Formula	Symmetry	Method	Result
WTiNiO$_6$	P$\bar{3}$1c	r2SCAN+U	average electron effective mass 3.40 m_e
Ti$_2$Pu$_2$O$_7$	C2/m	r²SCAN	volume 15.8 Å³/atom